With r²SCAN, we obtain for tetragonal Ga$_{12}$TiY$_{3}$ (P4/mmm, #123) a mean Bader charge (Y) of 1.47 e, a mean Bader charge (Ti) of 1.18 e and a mean Bader charge (Ga) of -0.47 e.
Calculations on orthorhombic BiRhSm (Pnma, #62) with r²SCAN yield a mean Bader charge (Sm) of 1.52 e, a mean Bader charge (Rh) of -1.08 e and a mean Bader charge (Bi) of -0.44 e.
Calculations on monoclinic Au$_{3}$AgMg$_{6}$ (P2$_{1}$/m, #11) with r²SCAN yield a mean Bader charge (Mg) of 1.53 e, a mean Bader charge (Ag) of -2.03 e and a mean Bader charge (Au) of -2.38 e.
Calculations on triclinic C$_{8}$H$_{12}$N$_{8}$O$_{5}$ (P-1, #2) with r2SCAN+rVV10 yield a mean Bader charge (C) of 1.37 e, a mean Bader charge (H) of 0.50 e, a mean Bader charge (O) of -1.26 e and a mean Bader charge (N) of -1.33 e.
With r²SCAN, we obtain for monoclinic Sc$_{6}$SiSe$_{5}$ (C2/m, #12) a mean Bader charge (Sc) of 1.59 e, a mean Bader charge (Si) of -2.15 e and a mean Bader charge (Se) of -1.48 e.
Calculations on D019 WIr3 (P63/mmc) with r²SCAN yield a mean Bader charge (W) of 1.34 e and a mean Bader charge (Ir) of -0.45 e.
Calculations on trigonal ZnCuSb$_{2}$ (P-3m1, #164) with r²SCAN yield a mean Bader charge (Cu) of -0.04 e, a mean Bader charge (Zn) of 0.24 e and a mean Bader charge (Sb) of -0.10 e.
Calculations on hexagonal SnAl$_{5}$Sr$_{3}$Ba$_{2}$ (P-6m2, #187) with r²SCAN yield a mean Bader charge (Ba) of 1.09 e, a mean Bader charge (Sr) of 1.26 e, a mean Bader charge (Al) of -0.74 e and a mean Bader charge (Sn) of -2.27 e.
With r2SCAN+rVV10, we obtain for monoclinic In$_{2}$BiNaCl$_{6}$ (P2$_{1}$/c, #14) a mean Bader charge (Na) of 0.88 e, a mean Bader charge (Bi) of 1.76 e, a mean Bader charge (In) of 0.81 e and a mean Bader charge (Cl) of -0.71 e.
With r²SCAN, we obtain for tetragonal SnZn$_{2}$Sc$_{5}$ (I4/mcm, #140) a mean Bader charge (Sc) of 1.33 e, a mean Bader charge (Zn) of -1.97 e and a mean Bader charge (Sn) of -2.42 e.
Calculations on hexagonal Al$_{2}$MnSi (P6$_{3}$/mmc, #194) with r²SCAN yield a mean Bader charge (Mn) of -1.75 e, a mean Bader charge (Al) of 1.40 e and a mean Bader charge (Si) of -1.04 e.
With r2SCAN+rVV10, we obtain for triclinic C$_{24}$H$_{36}$N$_{2}$O$_{4}$S$_{2}$ (P-1, #2) a mean Bader charge (C) of 0.03 e, a mean Bader charge (H) of 0.03 e, a mean Bader charge (O) of -1.39 e, a mean Bader charge (N) of -1.38 e and a mean Bader charge (S) of 3.18 e.
With r2SCAN+rVV10, we obtain for rhombohedral PdSr$_{2}$Ge (R3m, #160) a mean Bader charge (Sr) of 1.03 e, a mean Bader charge (Pd) of -1.10 e and a mean Bader charge (Ge) of -0.96 e.
Calculations on orthorhombic AlCu$_{2}$YSr$_{2}$O$_{7}$ (Ima2, #46) with r2SCAN+U yield a mean Bader charge (Sr) of 1.61 e, a mean Bader charge (Y) of 2.24 e, a mean Bader charge (Cu) of 1.10 e, a mean Bader charge (Al) of 2.54 e and a mean Bader charge (O) of -1.46 e.
With r2SCAN+rVV10, we obtain for triclinic C$_{28}$H$_{14}$F$_{10}$N$_{4}$ (P-1, #2) a mean Bader charge (C) of 0.32 e, a mean Bader charge (H) of 0.08 e, a mean Bader charge (N) of -0.81 e and a mean Bader charge (F) of -0.67 e.
With r2SCAN+rVV10, we obtain for monoclinic MnBi$_{4}$S$_{7}$ (C2/m, #12) a mean Bader charge (Bi) of 1.37 e, a mean Bader charge (Mn) of 1.28 e and a mean Bader charge (S) of -0.97 e.
With r²SCAN, we obtain for tetragonal Ir$_{4}$Mn (I4/m, #87) a mean Bader charge (Mn) of 0.99 e and a mean Bader charge (Ir) of -0.25 e.
Calculations on orthorhombic Ga$_{10}$NiLa$_{3}$ (Pmmm, #47) with r²SCAN yield a mean Bader charge (La) of 1.44 e, a mean Bader charge (Ni) of -0.56 e and a mean Bader charge (Ga) of -0.38 e.
With r2SCAN+rVV10, we obtain for La2SnTe4 (C2/m) a mean Bader charge (La) of 1.73 e, a mean Bader charge (Sn) of 0.76 e and a mean Bader charge (Te) of -1.06 e.
Calculations on monoclinic Cu$_{2}$Mg$_{3}$P$_{3}$O$_{12}$ (C2/c, #15) with r2SCAN+U yield a mean Bader charge (Cu) of 0.94 e, a mean Bader charge (Mg) of 1.78 e, a mean Bader charge (P) of 3.88 e and a mean Bader charge (O) of -1.57 e.
Calculations on monoclinic SnZnCu$_{2}$Te$_{3}$Se (Cm, #8) with r2SCAN+rVV10 yield a mean Bader charge (Cu) of 0.26 e, a mean Bader charge (Zn) of 0.62 e, a mean Bader charge (Sn) of 0.87 e, a mean Bader charge (Te) of -0.44 e and a mean Bader charge (Se) of -0.71 e.
With r²SCAN, we obtain for orthorhombic AuCuNi (Cmcm, #63) a mean Bader charge (Ni) of 0.16 e, a mean Bader charge (Cu) of 0.28 e and a mean Bader charge (Au) of -0.45 e.
Calculations on triclinic Ti$_{4}$SrO$_{8}$ (P-1, #2) with r2SCAN+U yield a mean Bader charge (Sr) of 1.70 e, a mean Bader charge (Ti) of 2.18 e and a mean Bader charge (O) of -1.30 e.
With r²SCAN, we obtain for HoAs (Fm-3m) a mean Bader charge (Ho) of 1.74 e and a mean Bader charge (As) of -1.74 e.
With r2SCAN+rVV10, we obtain for tetragonal BiCa$_{2}$Rb$_{2}$P (P4mm, #99) a mean Bader charge (Rb) of 0.72 e, a mean Bader charge (Ca) of 1.36 e, a mean Bader charge (Bi) of -2.03 e and a mean Bader charge (P) of -2.13 e.
With r2SCAN+U, we obtain for orthorhombic Np$_{3}$O$_{7}$F (Cmmm, #65) a mean Bader charge (Np) of 2.82 e, a mean Bader charge (O) of -1.10 e and a mean Bader charge (F) of -0.76 e.
With r2SCAN+rVV10, we obtain for rhombohedral IrInSe$_{3}$ (R-3, #148) a mean Bader charge (In) of 1.17 e, a mean Bader charge (Ir) of 0.27 e and a mean Bader charge (Se) of -0.48 e.
Calculations on PbZrO3 (Pbam) with r²SCAN yield a mean Bader charge (Pb) of 1.37 e, a mean Bader charge (Zr) of 2.67 e and a mean Bader charge (O) of -1.35 e.
Calculations on Fr2LiPS4 (Fddd) with r2SCAN+rVV10 yield a mean Bader charge (Fr) of 0.84 e, a mean Bader charge (Li) of 0.87 e, a mean Bader charge (P) of 1.56 e and a mean Bader charge (S) of -1.03 e.
With r²SCAN, we obtain for tetragonal NbYGe (I4/mmm, #139) a mean Bader charge (Y) of 1.51 e, a mean Bader charge (Nb) of 0.38 e and a mean Bader charge (Ge) of -1.89 e.
With r2SCAN+rVV10, we obtain for monoclinic Ag$_{3}$Cs$_{2}$Br$_{5}$ (C2/m, #12) a mean Bader charge (Cs) of 0.84 e, a mean Bader charge (Ag) of 0.48 e and a mean Bader charge (Br) of -0.62 e.
With r2SCAN+rVV10, we obtain for rhombohedral HfURb$_{2}$S$_{6}$ (R-3m, #166) a mean Bader charge (Rb) of 0.85 e, a mean Bader charge (U) of 2.16 e, a mean Bader charge (Hf) of 2.22 e and a mean Bader charge (S) of -1.01 e.